monoclinic HfO$_{2}$, N$_{O}$–F$_{O}$, in its lowest form at each charge / DD-r2SCAN (remark: the supercell may bias an open shell's anisotropy; unreliable, as a carrier is only weakly bound; not checked against measurements) / biaxial strain coefficient of the formation energy ((001) plane, tensile strain positive) in charge state -1, Fermi energy at the valence-band maximum: -68 meV/% / strain sensitivity of the charged-state formation energy at the VBM, q = -1, uniaxial tensile stress along [100], signed per unit tensile strain: -99 meV/%
reactant complex of the gas-phase reaction Ru(dmbd)(CO)2 + Si(NH2)4 → RuH(NHSi(NH2)3)(dmbd)(CO)2, singlet; second reactant: a molecular model of an amino group; surface modeled: silicon nitride; dmbd: 2,3-dimethylbutadiene / ωB97X-D3(BJ) / H–N separation for the bond that undergoes scission in the reaction: 1.01 angstrom / Mayer bond index of the H-N bond that the reaction cleaves: 0.92 / d(Ru–H) for the bond formed by the reaction: 2.71 angstrom / Ru–H Mayer BO (bond made in the reaction): 0.04 / d(Ru–N) for the bond formed by the reaction: 2.25 angstrom / Ru–N Mayer BO (bond made in the reaction): 0.38
glassy Al$_{2}$SiO$_{5}$, one Ar atom, at one cell's lowest site, centred 2.45 Å from the nearest atom of the undisturbed glass, closest contact Ar to O 2.71 Å / rev-vdW-DF2 on r2SCAN+rVV10 geometries (remark: not checked against measurements; a learned potential made the glass) / solution energy E$_{sol}$ (gas-phase reference, negative = bound): 0.80 eV
C on S's site beside a vacancy of S across the layer in free-standing monolayer 2H-WS2 / r2SCAN+rVV10 (remark: a lower bound, as the guest's own compounds aren't counted; not checked against measurements) / neutral-defect formation energy (tungsten-rich, C from graphite): 3.13 eV / neutral-defect formation energy (sulfur-rich, C from graphite): 5.68 eV
Ru (P63/mmc), cleavage through a sheet of Be on Ru sites in the (0001) plane, 3.95 Be per nm² or 1 per 4 primitive cells of the plane, neutral cell, cut between atomic planes 2.13 Å apart / r2SCAN meta-GGA (remark: this method missed its lab check) / change in relaxed work of separation per Be atom (bulk-to-surface segregation energy, negative if embrittling): -0.80 eV / change in relaxed work of separation ΔW$_{sep}$/W$_{sep}$,0 relative to the pure crystal: -8.8 %
clean GaN(0001) with N adatoms, strained by +3.0% in its plane, reaction 2 N (adatoms) → N2(g) (desorption of a group V dimer) at two adatoms in neighbouring hollows (bare N and bare N), not counting the cost of moving one adatom there from the 2×2 pattern, 1.11 nm² cell / r2SCAN+rVV10 (remark: not checked against measurements; the surface rearranged as it relaxed) / reaction energy including product desorption: 0.03 eV
non-crystalline In–Ga–Zn oxide with [In]:[Ga]:[Zn] = 1:2:1, O atom (bonded to 3 In; to 4 In without the defect; 3.33 Å from the defect) at an O vacancy (charge 0; the missing O was bonded to 3 In and 1 Ga; nearest metals In at 1.3 Å, Ga at 2.0 Å, In at 2.4 Å, In at 2.5 Å and Zn at 3.1 Å) / HSE06 on r2SCAN geometries (remark: such values missed their lab check; a learned potential made the glass) / ¹⁷O quadrupole coupling C_Q (eQV_zz/h): 5.07 MHz
amorphous InGaZnO4, Zn atom (bonded to 3 O and 1 H; to 4 O without the defect; 1.73 Å from the defect) at interstitial H (charge -1; as H on metal; nearest metals Zn at 1.7 Å, Zn at 1.7 Å, Zn at 2.6 Å, Zn at 2.8 Å and Zn at 3.3 Å) / LAK on r2SCAN geometries (remark: such values missed their lab check; a learned potential made the glass; usually not the lowest form at this charge; includes a lasting rearrangement of the glass) / ⁶⁷Zn NQCC (C_Q): 23.8 MHz
InN (P6$_{3}$mc), Ge on N's site at the inversion domain boundary of the type IDB* on (10-10), charge -1 / HSE06 on r2SCAN geometries (remark: not checked against measurements) / E$_{seg}$ at the site nearest the fault plane, negative for binding: 0.184 eV / segregation energy at the lowest-energy site near the fault (negative = bound): -0.007 eV
the aqueous equilibrium [GeF2(OH)3]⁻ + HF ⇌ [GeF3(OH)2]⁻ + H2O / ωB97M-V/SMD//B3LYP-D4 with 12 explicit outer waters (remark: not checked against measurements, and ωB97M-V/SMD's mean absolute error on binding constants is 1.8 log units) / log K value for the reaction at 25 °C: 3.0 / Δ$_{r}$G⦵(25 °C): -16.8 kJ/mol
Si0.5Ge0.5(100)-(2×1), with one Cl on each dimer atom, etch step (*Si)2GeCl2 → the surface without it + GeCl2(g) (GeCl2 leaving; once the site has reacted with 1 Cl2), at a site where one Ge atom starts bonded to Cl at 2.14, Cl at 2.24, Si at 2.37, Si at 2.46 Å, 1.22 nm² cell / transition-state theory on RPBE//r2SCAN+rVV10 (remark: r2SCAN+rVV10 missed its lab check on barriers; a lower path may exist; includes the strain of a crowded layer; one random arrangement of the alloy) / decimal logarithm of the rate constant for surmounting the barrier (s⁻¹) at T = 25 °C: -2.2 / decimal logarithm of the rate constant for surmounting the barrier (s⁻¹) at T = 250 °C: 4.5 / decimal logarithm of the rate constant for surmounting the barrier (s⁻¹) at T = 600 °C: 8.1
bare W(110), reaction [S]* + HfCp2Cl2 → Cl* + [S]Hf(C5H5)2Cl* (HfCp2Cl2 = dichlorobis(cyclopentadienyl)hafnium) at a full inhibitor layer of butanethiol (bound by BuSH → C4H9* + S* + ½ H2; 2.7 per nm²), 1.48 nm² cell / optB88-vdW//r2SCAN+rVV10 (remark: not checked against measurements) / ΔE$_{r}$ for forming the adsorbed products from the non-interacting reactants: -0.17 eV